First-principles data

At the RPBE on r2SCAN geometries level, Fe at a substitutional site (FeTa) in Ta (No. 229) shows an atomic magnetic moment of iron of 0.65 μB.

According to RPBE on r2SCAN geometries, a Fe-on-B substitution (FeB) in titanium boride TiB₂ (No. 191) has an atomic magnetic moment of iron of 0 μB.